Simulation summary

Compound, System, Functional, Remark, Result
"Cu (111), bare", "reaction Hf(NMe2)4 → Hf(NMe2)3* + NMe2* (Hf(NMe2)4 = tetrakis(dimethylamido)hafnium) at a full inhibitor layer of CF3COOH (bound by CF3COOH → C2O2F3* + ½ H2; 6.1 per nm²), 1.48 nm² of surface per supercell", optB88-vdW//r2SCAN+rVV10, "not checked against measurements; a lower path may exist; from a constrained structure, not a true saddle; the inhibitors move aside, over an unknown barrier", TS energy relative to separated reactants 3.54 eV
normal-density amorphous SiO2 generated by bond switching, "reaction Si-O + NH3 → Si-NH2 + H-O of one molecule with one Si-O bond, lowest identified by screening such bonds", r2SCAN+rVV10, "barely checked against measurements; the glass is a bond-switching model; probably about 0.2 eV too low, to judge by coupled cluster on molecules", E(TS) − E(free molecule) − E(empty glass) 0.49 eV